Computed values

Compound; Space group; System; Method; Remark; Electron band mass [m₀]
HfSn2GeO8; Pm; -; GGA-PBE; -; 0.33
In2AlP2As; P3m1; -; GGA-PBEsol; -; 0.06
Sc4SiO8; C2/m, No. 12; external pressure of 1.5 GPa; r²SCAN; -; 2.42
intermetallic BaSrCa2Sn2; Pmn21, No. 31; [001], [100] shear strain component = +1.8%; GGA-PBEsol; doubtful: the gap is so narrow that the bands may be inverted; 0.19
magnesium cadmium zinc selenide MgCdZn8Se10; P3m1, No. 156; (10-10) biaxial strain, ε = +1.5%; GGA-PBEsol; -; 0.09
thallium telluride Tl2Te5; I4/m, No. 87; -; SCAN; doubtful; 0.15
scandium indium aluminum nitride ScInAl4N6; Cm, No. 8; (001) biaxial strain, ε = -3%; GGA-PBE; -; 0.33
ZnCdV2O7; C2/m; C2 order with 67% unlike pairs; GGA-PBE; -; 1.87